## MgCuZn4O6 (P3)
DFT (PBEsol) results
density of states N(E) averaged over approximately EF ± 0.4 eV: 0.395 states/eV per atom
spin polarization near the Fermi level: -66.69 %
largest local magnetic moment (spin contribution): 0.576 Bohr magnetons

## In3Al2GaN5As (Cm), uniaxially strained by -1.5% along [010]
DFT (PBEsol) results
density of states N(E) averaged over approximately EF ± 0.4 eV: 0.100 states/eV per atom
strain energy per atom: 1.736 meV atom⁻¹
uniaxial stress (+ tensile, − compressive): -2.352 GPa

## Ga6AlAsSb6 (R3m), +2% (0001) biaxial strain, out-of-plane dimension fixed
r2SCAN meta-GGA results
density of states N(E) averaged over approximately EF ± 0.4 eV: 0.054 states/eV per atom
strain energy per atom: 8.934 meV atom⁻¹
direction-averaged in-plane stress σip (positive for tension): 2.516 GPa

## TiCu3Al2 (P63/mmc)
HSE06 hybrid DFT results
density of states N(E) averaged over approximately EF ± 0.4 eV: 0.369 states/eV per atom

## AgAlSe2 (Amm2)
r2SCAN meta-GGA results
density of states N(E) averaged over approximately EF ± 0.4 eV: 0.132 states/eV per atom
ΔE relative to the I-42d configuration: 154.7 meV atom⁻¹

## MoFeGa (Imm2), ↑↑↓
DFT (PBEsol) results
density of states N(E) averaged over approximately EF ± 0.4 eV: 0.732 states/eV per atom
largest local magnetic moment (spin contribution): 0.000 Bohr magnetons
energy referenced to the calculation started from parallel spins: 0.000 meV per Fe atom

## Co2Pt2CuRu2 (Pm)
r²SCAN+rVV10 results
density of states N(E) averaged over approximately EF ± 0.4 eV: 1.004 states/eV per atom
spin polarization near the Fermi level: -10.12 %
largest local magnetic moment (spin contribution): 2.067 Bohr magnetons

## In5GaAs2Sb4 (Pm), +0.5% uniaxial strain along [010]
HSE06 hybrid DFT results
remark: doubtful
density of states N(E) averaged over approximately EF ± 0.4 eV: 0.404 states/eV per atom